We ran DFT (r2SCAN) on the (111) surface of Ho3Pt2 [P4/mbm] and found that its γ_surf is 1.24 J/m2.